Relaxed structures from a DFT study of Rh(CH2CHCH2)(CO)2 adsorbed on Al/Rh-terminated RhAl(110) precovered with 5.9 CH3 per nm²

They can include metastable forms and reference structures, such as a clean host or a free molecule. Learned potentials proposed many of the starting structures, and made any amorphous part.

A slab (Al32C11H23O2Rh33), relaxed in rev-vdW-DF2 with the first 32 atoms held:
101
Lattice="10.3569 0 0 -3.4523 9.7646 0 0 0 25" pbc="T T F"
Rh 0.863 1.221 6
Al 3.452 1.221 6
Rh 6.042 1.221 6
Al 8.631 1.221 6
Al 0 3.662 6
Rh 2.589 3.662 6
Al 5.178 3.662 6
Rh 7.768 3.662 6
Rh -0.863 6.103 6
Al 1.726 6.103 6
Rh 4.315 6.103 6
Al 6.905 6.103 6
Al -1.726 8.544 6
Rh 0.863 8.544 6
Al 3.452 8.544 6
Rh 6.042 8.544 6
Al 0 0 8.114
Rh 2.589 0 8.114
Al 5.178 0 8.114
Rh 7.768 0 8.114
Rh -0.863 2.441 8.114
Al 1.726 2.441 8.114
Rh 4.315 2.441 8.114
Al 6.905 2.441 8.114
Al -1.726 4.882 8.114
Rh 0.863 4.882 8.114
Al 3.452 4.882 8.114
Rh 6.042 4.882 8.114
Rh -2.589 7.324 8.114
Al 0 7.324 8.114
Rh 2.589 7.324 8.114
Al 5.179 7.324 8.114
Rh 0.884 1.211 10.199
Rh 6.001 1.24 10.177
Al 8.612 1.221 10.237
Rh 2.584 3.667 10.175
Rh 7.796 3.653 10.174
Rh -0.882 6.124 10.238
Rh 4.34 6.086 10.187
Rh 0.84 8.55 10.249
Al 3.429 8.538 10.239
Rh 6.032 8.55 10.207
Al 3.447 1.233 10.277
Al -0.007 3.663 10.261
Al 5.186 3.679 10.253
Al 1.72 6.104 10.262
Al 6.913 6.112 10.259
Al -1.729 8.549 10.25
Al 10.264 0.062 12.312
Rh 9.426 2.4 12.333
Al 1.701 2.49 12.325
Al 6.876 2.458 12.301
Rh 0.819 4.856 12.349
Al 3.436 4.905 12.335
Rh 6.077 4.94 12.297
Rh 2.578 7.326 12.298
Rh 4.243 9.744 12.289
Al 5.172 0.044 12.392
Rh 4.319 2.517 12.357
Al 8.603 4.868 12.401
Al 0.032 7.278 12.442
Al 5.107 7.32 12.357
Rh 2.548 0.051 12.457
Rh 7.694 7.428 12.45
C 3.54 6.768 14.245
C 6.877 0.218 14.318
C 6.988 4.588 14.289
C 2.229 0.278 14.385
C 7.39 7.708 14.385
C 9.498 2.012 14.472
C 4.317 2.762 14.513
C 1.085 4.53 14.468
H 8.038 4.836 14.555
H 3.57 5.717 14.581
H 4.513 7.186 14.567
Rh -0.952 8.018 14.629
H 2.393 9.682 14.586
H 7.018 1.229 14.722
H 6.822 3.572 14.674
H 9.329 0.973 14.779
H 1.611 3.617 14.776
H 4.723 3.729 14.826
H 2.777 7.291 14.839
H 0.092 2.339 14.888
H 8.692 2.623 14.9
H 3.306 2.664 14.913
H 0.089 4.501 14.922
H 6.376 5.287 14.874
H 1.65 5.38 14.851
H 4.09 9.294 14.855
H 4.932 1.968 14.959
O 6.582 7.842 15.246
O 1.907 0.988 15.276
H 0.99 6.611 16.063
H 1.316 9.07 16.169
H -1.261 5.617 16.275
C 0.152 7.253 16.337
C 0.324 8.65 16.343
C -1.14 6.694 16.4
H -1.942 7.202 16.94
H -0.374 9.296 16.879

A slab (Al32C11H23O2Rh33), relaxed in rev-vdW-DF2 with the first 32 atoms held:
101
Lattice="10.3569 0 0 -3.4523 9.7646 0 0 0 25" pbc="T T F"
Rh 0.863 1.221 6
Al 3.452 1.221 6
Rh 6.042 1.221 6
Al 8.631 1.221 6
Al 0 3.662 6
Rh 2.589 3.662 6
Al 5.178 3.662 6
Rh 7.768 3.662 6
Rh -0.863 6.103 6
Al 1.726 6.103 6
Rh 4.315 6.103 6
Al 6.905 6.103 6
Al -1.726 8.544 6
Rh 0.863 8.544 6
Al 3.452 8.544 6
Rh 6.042 8.544 6
Al 0 0 8.114
Rh 2.589 0 8.114
Al 5.178 0 8.114
Rh 7.768 0 8.114
Rh -0.863 2.441 8.114
Al 1.726 2.441 8.114
Rh 4.315 2.441 8.114
Al 6.905 2.441 8.114
Al -1.726 4.882 8.114
Rh 0.863 4.882 8.114
Al 3.452 4.882 8.114
Rh 6.042 4.882 8.114
Rh -2.589 7.324 8.114
Al 0 7.324 8.114
Rh 2.589 7.324 8.114
Al 5.179 7.324 8.114
Rh 0.831 1.213 10.227
Al 3.431 1.212 10.24
Rh 6.041 1.211 10.163
Al 8.634 1.24 10.225
Rh 2.604 3.65 10.177
Al 0 3.699 10.235
Al 5.154 3.656 10.236
Rh 7.734 3.696 10.171
Rh -0.872 6.116 10.249
Rh 4.315 6.103 10.181
Rh 6.074 8.518 10.247
Rh 0.834 8.56 10.229
Al 3.467 8.567 10.245
Al 1.74 6.13 10.261
Al 6.896 6.108 10.285
Al -1.738 8.537 10.254
Rh 7.734 0.164 12.236
Rh 4.245 2.402 12.271
Al 1.696 2.491 12.293
Al 6.834 2.494 12.265
Rh -0.85 2.583 12.273
Rh 5.945 4.847 12.344
Rh 0.909 4.939 12.298
Rh 2.627 7.473 12.307
Rh 2.442 0.048 12.424
Al 5.15 0.065 12.381
Al 3.407 4.884 12.352
Al 8.578 4.879 12.398
Al 0.084 7.33 12.401
Al 5.116 7.292 12.373
Al 10.237 0.018 12.457
Rh 7.746 7.305 12.498
C 9.09 0.263 14.241
C 4.992 1.611 14.228
C 9.054 3.504 14.249
C 1.922 4.484 14.241
C 3.64 7.468 14.277
C 2.147 0.273 14.367
H 8.013 0.494 14.393
H 5.115 0.532 14.471
H 8.721 4.531 14.517
H 2.979 4.682 14.517
C 5.724 4.697 14.498
H 4.724 7.444 14.519
C 7.598 7.379 14.455
H 5.92 2.083 14.59
H 1.747 3.461 14.615
Rh -0.81 8.052 14.597
H 9.631 1.097 14.7
H 8.289 2.847 14.688
H -0.352 3.372 14.778
H 4.945 3.988 14.793
H 1.326 5.184 14.837
H 3.238 6.593 14.802
H 3.291 8.388 14.762
H 5.845 9.118 14.811
H 4.159 1.945 14.862
H 6.67 4.363 14.945
H 5.488 5.672 14.926
O 1.797 1.022 15.22
O 6.915 7.296 15.421
H 1.471 6.997 15.807
H -0.503 5.478 15.967
C -0.614 6.534 16.213
C 0.516 7.376 16.178
H 1.208 9.428 16.223
C 0.355 8.762 16.352
H -1.467 6.784 16.847
H -0.46 9.156 16.964

A slab (Al32C11H23O2Rh33), relaxed in rev-vdW-DF2 with the first 32 atoms held:
101
Lattice="10.3569 0 0 -3.4523 9.7646 0 0 0 25" pbc="T T F"
Rh 0.863 1.221 6
Al 3.452 1.221 6
Rh 6.042 1.221 6
Al 8.631 1.221 6
Al 0 3.662 6
Rh 2.589 3.662 6
Al 5.178 3.662 6
Rh 7.768 3.662 6
Rh -0.863 6.103 6
Al 1.726 6.103 6
Rh 4.315 6.103 6
Al 6.905 6.103 6
Al -1.726 8.544 6
Rh 0.863 8.544 6
Al 3.452 8.544 6
Rh 6.042 8.544 6
Al 0 0 8.114
Rh 2.589 0 8.114
Al 5.178 0 8.114
Rh 7.768 0 8.114
Rh -0.863 2.441 8.114
Al 1.726 2.441 8.114
Rh 4.315 2.441 8.114
Al 6.905 2.441 8.114
Al -1.726 4.882 8.114
Rh 0.863 4.882 8.114
Al 3.452 4.882 8.114
Rh 6.042 4.882 8.114
Rh -2.589 7.324 8.114
Al 0 7.324 8.114
Rh 2.589 7.324 8.114
Al 5.179 7.324 8.114
Rh 0.864 1.229 10.212
Rh 6.02 1.228 10.177
Al 8.609 1.228 10.247
Rh 2.6 3.652 10.181
Rh 7.784 3.658 10.166
Rh -0.884 6.125 10.236
Rh 4.337 6.088 10.186
Al -1.741 8.557 10.248
Rh 0.833 8.553 10.24
Rh 6.028 8.552 10.204
Al 3.44 1.229 10.279
Al 0 3.674 10.254
Al 5.185 3.668 10.252
Al 1.724 6.101 10.258
Al 6.905 6.113 10.255
Al 3.429 8.539 10.252
Rh 7.684 0.014 12.345
Al 10.236 0.076 12.312
Al 6.875 2.466 12.324
Rh 9.434 2.466 12.341
Rh 0.812 4.875 12.308
Al 3.435 4.9 12.329
Rh 6.059 4.926 12.291
Rh 2.574 7.335 12.3
Al 5.138 0.027 12.367
Al 1.706 2.524 12.388
Rh 4.313 2.479 12.355
Al 8.588 4.891 12.388
Al 0.037 7.287 12.397
Al 5.099 7.343 12.359
Rh 7.67 7.416 12.436
Rh 2.494 0.056 12.458
C 3.61 6.717 14.206
C 1.538 4.15 14.27
C 6.826 4.596 14.319
C 2.128 0.188 14.388
C 7.407 7.62 14.386
C 7.342 0.063 14.486
C 4.4 2.525 14.521
C 9.315 2.514 14.498
H 3.831 5.675 14.495
H 1.434 3.099 14.598
H 2.519 4.467 14.636
H 7.836 4.932 14.613
H 4.495 7.278 14.563
Rh -0.923 7.949 14.564
H 6.724 3.572 14.698
H 6.952 1.023 14.846
H 0.768 4.698 14.824
H 2.771 7.06 14.823
H 3.199 9.045 14.81
H -0.341 1.778 14.909
H 5.157 1.826 14.908
H 3.437 2.24 14.944
H 8.319 2.269 14.866
H -0.769 3.505 14.868
H 4.657 3.529 14.872
H 6.126 5.242 14.867
H 4.868 9.658 14.957
O 1.729 0.836 15.299
O 6.637 7.711 15.282
H 1.154 6.534 15.768
H 1.418 9.008 15.927
H -1.049 5.471 16.13
C 0.326 7.145 16.139
C 0.462 8.549 16.181
C -0.943 6.546 16.284
H -0.201 9.15 16.807
H -1.713 7.013 16.903

A slab (Al32C11H23O2Rh33), relaxed in rev-vdW-DF2 with the first 32 atoms held:
101
Lattice="10.3569 0 0 -3.4523 9.7646 0 0 0 25" pbc="T T F"
Rh 0.863 1.221 6
Al 3.452 1.221 6
Rh 6.042 1.221 6
Al 8.631 1.221 6
Al 0 3.662 6
Rh 2.589 3.662 6
Al 5.178 3.662 6
Rh 7.768 3.662 6
Rh -0.863 6.103 6
Al 1.726 6.103 6
Rh 4.315 6.103 6
Al 6.905 6.103 6
Al -1.726 8.544 6
Rh 0.863 8.544 6
Al 3.452 8.544 6
Rh 6.042 8.544 6
Al 0 0 8.114
Rh 2.589 0 8.114
Al 5.178 0 8.114
Rh 7.768 0 8.114
Rh -0.863 2.441 8.114
Al 1.726 2.441 8.114
Rh 4.315 2.441 8.114
Al 6.905 2.441 8.114
Al -1.726 4.882 8.114
Rh 0.863 4.882 8.114
Al 3.452 4.882 8.114
Rh 6.042 4.882 8.114
Rh -2.589 7.324 8.114
Al 0 7.324 8.114
Rh 2.589 7.324 8.114
Al 5.179 7.324 8.114
Rh 0.884 1.21 10.2
Rh 6.001 1.24 10.177
Al 8.612 1.22 10.237
Rh 2.585 3.666 10.175
Rh 7.796 3.653 10.174
Rh -0.881 6.123 10.238
Rh 4.34 6.085 10.186
Rh 0.84 8.55 10.249
Al 3.429 8.537 10.239
Rh 6.032 8.55 10.207
Al 3.446 1.231 10.279
Al -0.006 3.661 10.261
Al 5.186 3.679 10.252
Al 1.72 6.103 10.262
Al 6.913 6.112 10.259
Al -1.729 8.549 10.251
Al 10.264 0.061 12.313
Rh 9.424 2.398 12.332
Al 1.701 2.49 12.329
Al 6.876 2.459 12.3
Rh 0.816 4.854 12.348
Al 3.435 4.905 12.333
Rh 6.076 4.938 12.296
Rh 2.578 7.325 12.297
Rh 4.241 9.742 12.287
Al 5.172 0.044 12.394
Rh 4.318 2.517 12.357
Al 8.602 4.868 12.4
Al 0.034 7.276 12.438
Al 5.107 7.319 12.356
Rh 7.692 7.427 12.449
Rh 2.547 0.049 12.462
C 3.541 6.765 14.242
C 6.862 0.217 14.312
C 6.984 4.58 14.287
C 2.235 0.263 14.393
C 7.39 7.701 14.385
C 9.496 1.996 14.47
C 4.324 2.759 14.513
C 1.106 4.489 14.458
H 8.034 4.827 14.551
H 3.583 5.713 14.577
H 4.509 7.192 14.567
Rh -0.949 8.001 14.624
H 2.373 9.695 14.579
H 7.017 1.224 14.718
H 6.816 3.564 14.67
H 9.309 0.959 14.774
H 1.616 3.563 14.757
H 4.703 3.737 14.825
H 1.691 5.324 14.848
H 2.771 7.277 14.837
H 0.096 2.304 14.888
H 3.318 2.63 14.919
H 8.701 2.619 14.9
H 0.113 4.475 14.918
H 6.372 5.279 14.874
H 4.063 9.282 14.851
H 4.964 1.984 14.956
O 6.584 7.835 15.248
O 1.917 0.967 15.29
H 0.992 6.57 16.033
H 1.334 9.026 16.16
H -1.264 5.589 16.254
C 0.159 7.216 16.319
C 0.341 8.612 16.335
C -1.135 6.664 16.386
H -1.931 7.173 16.935
H -0.35 9.258 16.881

A slab (Al32C11H23O2Rh33), relaxed in rev-vdW-DF2 with the first 32 atoms held:
101
Lattice="10.3569 0 0 -3.4523 9.7646 0 0 0 25" pbc="T T F"
Rh 0.863 1.221 6
Al 3.452 1.221 6
Rh 6.042 1.221 6
Al 8.631 1.221 6
Al 0 3.662 6
Rh 2.589 3.662 6
Al 5.178 3.662 6
Rh 7.768 3.662 6
Rh -0.863 6.103 6
Al 1.726 6.103 6
Rh 4.315 6.103 6
Al 6.905 6.103 6
Al -1.726 8.544 6
Rh 0.863 8.544 6
Al 3.452 8.544 6
Rh 6.042 8.544 6
Al 0 0 8.114
Rh 2.589 0 8.114
Al 5.178 0 8.114
Rh 7.768 0 8.114
Rh -0.863 2.441 8.114
Al 1.726 2.441 8.114
Rh 4.315 2.441 8.114
Al 6.905 2.441 8.114
Al -1.726 4.882 8.114
Rh 0.863 4.882 8.114
Al 3.452 4.882 8.114
Rh 6.042 4.882 8.114
Rh -2.589 7.324 8.114
Al 0 7.324 8.114
Rh 2.589 7.324 8.114
Al 5.179 7.324 8.114
Rh 0.846 1.236 10.204
Rh 6.026 1.233 10.201
Rh 2.572 3.668 10.182
Rh 7.769 3.66 10.193
Rh -0.851 6.092 10.187
Rh 4.348 6.091 10.186
Al -1.732 8.54 10.222
Rh 0.869 8.54 10.181
Al 3.462 8.544 10.223
Rh 6.045 8.544 10.214
Al 3.435 1.21 10.258
Al 8.617 1.216 10.281
Al 5.178 3.649 10.284
Al -0.004 3.662 10.294
Al 1.741 6.111 10.26
Al 6.925 6.103 10.281
Rh 4.261 2.356 12.333
Al 3.475 4.878 12.307
Rh -2.499 7.337 12.278
Rh 2.624 7.373 12.253
Rh -0.862 9.669 12.254
Rh 4.243 9.727 12.278
Al 10.345 0.025 12.381
Al 6.898 2.431 12.388
Rh 9.479 2.409 12.388
Al 1.735 2.465 12.398
Al -1.712 4.875 12.377
Rh 0.928 4.918 12.368
Rh 6.054 4.865 12.377
Al 0.064 7.285 12.36
Al 5.229 7.287 12.381
Al 1.689 9.76 12.363
C 4.256 8.109 14.13
C -2.457 8.976 14.125
C 3.227 2.494 14.29
H 2.139 2.581 14.521
C 0.923 5.188 14.532
H 3.331 7.659 14.535
H -2.494 7.927 14.492
H 4.277 9.156 14.498
H -1.522 9.41 14.53
C 9.368 2.272 14.558
C 5.944 4.943 14.551
H 5.093 7.598 14.646
H -3.279 9.502 14.65
H 3.538 1.581 14.827
H 3.671 3.375 14.777
H 8.727 1.446 14.896
H 4.949 5.247 14.911
H 1.872 5.596 14.906
H 6.684 5.653 14.948
H 0.116 5.853 14.878
H 0.015 2.121 14.984
H 8.963 3.209 14.966
H 6.159 3.948 14.964
H 0.755 4.199 14.974
H 1.008 8.8 15.21
H 5.807 1.247 15.419
C 1.241 8.65 16.274
C 5.972 0.957 16.466
H 0.973 7.672 16.675
C 2.285 9.392 16.874
H 6.678 1.577 17.019
Rh 3.868 0.74 17.094
C 2.15 0.091 17.491
C 3.612 2.507 17.707
O -2.356 9.452 17.736
H 2.732 9.03 17.805
O 3.459 3.592 18.067

A slab (Al32C6H18Rh32), relaxed in rev-vdW-DF2 with the first 32 atoms held:
88
Lattice="10.3569 0 0 -3.4523 9.7646 0 0 0 25" pbc="T T F"
Rh 0.863 1.221 6
Al 3.452 1.221 6
Rh 6.042 1.221 6
Al 8.631 1.221 6
Al 0 3.662 6
Rh 2.589 3.662 6
Al 5.178 3.662 6
Rh 7.768 3.662 6
Rh -0.863 6.103 6
Al 1.726 6.103 6
Rh 4.315 6.103 6
Al 6.905 6.103 6
Al -1.726 8.544 6
Rh 0.863 8.544 6
Al 3.452 8.544 6
Rh 6.042 8.544 6
Al 0 0 8.114
Rh 2.589 0 8.114
Al 5.178 0 8.114
Rh 7.768 0 8.114
Rh -0.863 2.441 8.114
Al 1.726 2.441 8.114
Rh 4.315 2.441 8.114
Al 6.905 2.441 8.114
Al -1.726 4.882 8.114
Rh 0.863 4.882 8.114
Al 3.452 4.882 8.114
Rh 6.042 4.882 8.114
Rh -2.589 7.324 8.114
Al 0 7.324 8.114
Rh 2.589 7.324 8.114
Al 5.179 7.324 8.114
Rh 0.826 1.248 10.191
Rh 6.048 1.216 10.194
Rh 2.608 3.646 10.188
Rh 7.748 3.676 10.187
Rh -0.826 6.076 10.19
Rh 4.308 6.108 10.194
Al -1.726 8.544 10.243
Rh 0.865 8.539 10.182
Rh 6.04 8.547 10.183
Al 3.442 1.208 10.256
Al 8.622 1.22 10.27
Al -0.002 3.66 10.268
Al 5.178 3.662 10.292
Al 1.731 6.097 10.27
Al 6.914 6.115 10.255
Al 3.451 8.542 10.27
Rh -2.57 7.334 12.242
Rh -0.883 9.756 12.243
Rh 7.747 0.004 12.335
Rh 9.478 2.438 12.341
Rh 0.86 4.865 12.34
Rh 2.593 7.299 12.338
Al 1.729 2.447 12.386
Rh 4.296 2.387 12.378
Al 6.894 2.461 12.365
Al 3.462 4.861 12.359
Rh 6.06 4.94 12.378
Al 8.624 4.878 12.376
Al -0.002 7.338 12.413
Al 5.184 7.351 12.377
Al 1.716 9.739 12.371
Al 6.906 9.75 12.405
C 8.896 2.811 14.414
C 1.415 4.411 14.406
C 2.023 7.672 14.42
C 4.864 9.309 14.402
C 4.2 2.239 14.547
C 6.166 5.089 14.547
H 1.457 3.36 14.733
H 4.939 8.251 14.709
H 1.967 8.724 14.741
H 9.233 0.042 14.754
H 7.966 2.331 14.756
H 8.872 3.856 14.756
H 2.333 4.901 14.761
H 1.099 7.18 14.761
H 3.432 1.539 14.9
H 5.174 1.896 14.925
H -0.623 2.311 14.92
H 0.561 4.879 14.916
H 5.193 5.431 14.926
H 6.934 5.792 14.897
H 2.867 7.206 14.949
H 4.01 9.742 14.942
H 4.002 3.236 14.958
H 6.368 4.094 14.958
